YRu2P2 (space group I4/mmm)
functional: HSE06
mean atomic volume: 15.3 Å3/atom

CaMgSi2Ge (space group Pm)
functional: PET-OMAD-S (machine-learned potential)
mean atomic volume: 22.9 Å3/atom